Computed values

RhCl2(ads) → RhCl(ads) + Cl(ads) on Rh(211) at a P precoverage of 3.7 nm⁻², cell cross-section 1.07 nm^2 / RPBE//rev-vdW-DF2 (remark: this method puts whole depositions too far uphill) / reaction energy (each species adsorbed separately) -0.59 eV
amorphous SiO2 with 4.1 × 10¹⁴ OH groups/cm², reaction O-H* + O-SiHMe(OEt)* → (O)2SiHMe* + EtOH (later ligand exchange; following O-H* + SiHMe(OEt)2 → O-SiHMe(OEt)* + EtOH; the grafted Si is bonded to one O of the surface), slab area 1.45 nm² per cell / RPBE//r²SCAN+rVV10 (remark: not checked against measurements; one patch of a glass that a learned potential made; the reference surface relaxed to a lower form) / reaction energy (to the separated products) 0.30 eV / reaction energy (to the adsorbed products, before desorption) 0.36 eV / desorption energy of the gaseous product -0.07 eV
the reaction SiHF* → SiH* + F* on Co/Si-terminated CoSi2(110) / r²SCAN+rVV10//rev-vdW-DF2 (remark: not checked against measurements) / reaction energy (each species adsorbed separately) -0.39 eV
CO2* → CO* + O* on Ir(111) at a CO precoverage of 7.8 nm⁻², cell cross-section 1.03 nm^2 / r²SCAN+rVV10//rev-vdW-DF2 (remark: not checked against measurements; the layer rearranges into a higher form than its reference, and a lower one may exist) / reaction energy (each species adsorbed separately) -0.24 eV
the reaction SiI2OH* → SiI2* + OH* on Si-terminated hexagonal MoSi2(10-11) / r²SCAN+rVV10//rev-vdW-DF2 (remark: not checked against measurements; the surface itself rearranges) / reaction energy (each species adsorbed separately) -0.41 eV
reaction Al(C2H5)2(acac)* → Al(C2H5)(acac)* + C2H5* on Al/Cu-terminated θ-CuAl2(101), acac: acetylacetonate / optB88-vdW//rev-vdW-DF2 (remark: this method puts whole depositions too far uphill) / reaction energy (each species adsorbed separately) -0.53 eV
Ge(111), with one H on each top Ge atom, etch step (*Ge)SiHF2 → *GeF + SiHF(g) (SiHF leaving), 1.25 nm² cell / HSE06-D3(BJ)//r²SCAN+rVV10 with a CCSD(T) cluster correction (remark: r2SCAN+rVV10 missed its lab check on desorption) / reaction energy (to the separated products) 3.61 eV
CH3CH2OH* → CH3CHOH* + H* on Ru(0001) precovered with 2.0 CH2CHCHCH2/nm², cell cross-section 1.02 nm^2 / rev-vdW-DF2 (remark: not checked against measurements) / reaction energy (each species adsorbed separately) -0.20 eV
surface dissociation step CH2C(CH)CH2* + * → CH2C(CH)CH* + H* on Al/Ru-terminated RuAl(110) / RPBE//rev-vdW-DF2 (remark: not checked against measurements) / reaction energy (each species adsorbed separately) 0.16 eV
the reaction Al(CH3CH(CH2)CH3)(CH3)* → Al(CH3CH(CH2)CH3)* + CH3* on Al-terminated D023-ZrAl3(110) / r²SCAN+rVV10//rev-vdW-DF2 (remark: this method puts whole depositions too far uphill) / reaction energy (each species adsorbed separately) 0.01 eV
step AlH(CH3)2I* → AlH(CH3)I* + CH3* on the (001) surface of η2-CuAl (b < c < a) with Al/Cu termination / optB88-vdW//rev-vdW-DF2 (remark: this method puts whole depositions too far uphill) / reaction energy (each species adsorbed separately) -0.42 eV
Ta3N5 in non-crystalline form, reaction Ta-N + H2S → Ta-SH + H-N of one molecule with one Ta-N bond, for one 2.06 Å Ta–N bond chosen for its low-energy transition state, attacked Ta coordinated by 6 N, leaving N by 3 Ta, Ta–N–Ta angles 100° and 144° to that bond / r²SCAN on r²SCAN+rVV10 geometries (remark: the same calculation in r2SCAN+rVV10 missed its lab check on reaction energies; a learned potential made the glass; other bonds change too; the search is unsure in glasses with a metal; the molecule falls apart with no barrier; includes a lasting rearrangement of the glass; the search may have missed a lower form) / reaction energy (from the free gas and the empty glass, negative if favourable) 1.05 eV
Al(N(CH3)2)F* decomposition to Al(N(CH3)2)* + F* on the aluminum-terminated (10-11) surface of Ni2Al3 / r²SCAN+rVV10//rev-vdW-DF2 (remark: this method puts whole depositions too far uphill) / reaction energy (each species adsorbed separately) 0.10 eV
cleavage of oxygen from surface-bound CH3CCHC(CH3)O, with CH3CCHCCH3 and O both staying adsorbed, on NiAl(100) terminated by aluminum / optB88-vdW//rev-vdW-DF2 (remark: not checked against measurements) / reaction energy (each species adsorbed separately) -1.42 eV
bare wurtzite ZnO(10-10), etch step SOCl2(g) → Cl (on 2 Zn) + SOCl (on 1 O and 1 Zn), with the surface's Zn-O formed, and Zn-O parted (SOCl2 breaking its S-Cl bond), 1.34 nm² cell / RPBE//r²SCAN+rVV10 (remark: not checked against measurements; a lower product lies off this path) / reaction energy (from the separated reactants to the product) -1.79 eV
elementary step Si2H6* + I* → SiH3SiH2* + HI* on HfSi(210) with Si termination (b < c < a setting) / rev-vdW-DF2 (remark: not checked against measurements; an adsorbate has partly split) / reaction energy (each species adsorbed separately) 1.09 eV
NH3* + I* → NH2* + HI* on Mo(110) predosed to 6.2 I per nm², cell cross-section 1.12 nm^2 / RPBE//rev-vdW-DF2 (remark: not checked against measurements) / reaction energy (each species adsorbed separately) 1.63 eV
β-Si3N4(0001) with 6.0 × 10^14 cm⁻² NH2 and 6.0 × 10^14 cm⁻² NH, etch step (*N)2Si(OH)2 + H2O(g) + NH3(g) → (*N)Si(OH)3 + *NH + NH3(g) (H2O breaking the Si-N back bond, with NH3 as the proton's relay; once the site has reacted with 1 H2O; the site also has a dative bond to *NH2), 1.50 nm^2 surface supercell / ωB97M-V//r²SCAN+rVV10 (remark: not checked against measurements; other bonds change too) / reaction energy (from the separated reactants to the separated products) -1.58 eV / reaction energy (from the separated reactants to the separated products, at the best site found) -1.64 eV / reaction energy (from the separated reactants to the adsorbed products, before desorption) -1.95 eV / desorption energy of the gaseous product 0.36 eV
the reaction CH2CHC* + O* → CHCHC* + OH* on Pt(111) / r²SCAN+rVV10//rev-vdW-DF2 (remark: not checked against measurements) / reaction energy (each species adsorbed separately) 0.38 eV
HCl* → Cl* + H* on Si-terminated IrSi(011) (b < a < c setting) with 10.2 P/nm² preadsorbed, cell cross-section 1.57 nm^2 / r²SCAN+rVV10//rev-vdW-DF2 (remark: not checked against measurements; the surface itself rearranges; the layer rearranges into a higher form than its reference, and a lower one may exist; an adsorbed state may be short-lived) / reaction energy (each species adsorbed separately) -0.23 eV
C2H6_ad → C2H5_ad + H_ad on the (010) facet of ScSi terminated by both Sc and Si (axis lengths c < a < b) / optB88-vdW//rev-vdW-DF2 (remark: not checked against measurements) / reaction energy (each species adsorbed separately) -0.13 eV
Si(100)-(2×1):Cl with one Cl per dimer atom, etch step (*Si)2(*SiCl)SiCl + FNO(g) → (*Si)(*SiCl)SiClF + *Si(NO) (FNO breaking the Si-Si back bond), supercell cross-section 1.18 nm² / r²SCAN+rVV10 (remark: not checked against measurements; other bonds change too) / reaction energy (from the separated reactants to the product) -5.77 eV